Simulation summary

With r²SCAN on HSE06 geometries, we obtain for F replacing C in 3C-SiC (3C polytype, charge +2, spin 1/2, about C3v symmetry, nucleus: Si with 3 C at 1.81 to 1.82 Å, with the most spin, mean of 3 alike) (remark: probably depends on the cell's size) a ∫(ρ↑ − ρ↓) dV over the atom's Voronoi cell of 0.095 electrons.

With PBEsol on HSE06 geometries, we obtain for a defect pair of a native O interstitial and a native O interstitial in monoclinic HfO2 (charge +1, spin 1/2, about C1 symmetry, nucleus: Hf with 8 O at 2.04 to 2.82 Å, 2.82 Å from the atom with the most spin) a ∫(ρ↑ − ρ↓) dV over the atom's Voronoi cell of 0.003 electrons.

With HSE06, we obtain for Ru in an interstitial position in diamond cubic Si [Fd-3m, No. 227] (charge 0, spin 1, about Td symmetry, nucleus: Si with 4 Si at 2.35 to 2.36 Å, 4.52 Å from the atom with the most spin, mean of 12 alike) a ∫(ρ↑ − ρ↓) dV over the atom's Voronoi cell of 0.014 electrons, a s-orbital spin population in the atom's PAW sphere of 0.002 electrons and a l = 1 component of the spin population in the atom's PAW sphere of 0.005 electrons.

Calculations on C replacing Si in beta-Si3N4 [P6_3/m, No. 176] (charge +1, spin 1/2, about Cs symmetry, nucleus: C with 3 N at 1.37 to 1.40 Å, part of the defect, 2.51 Å from the atom with the most spin) with r²SCAN on HSE06 geometries yield a ∫(ρ↑ − ρ↓) dV over the atom's Voronoi cell of -0.002 electrons.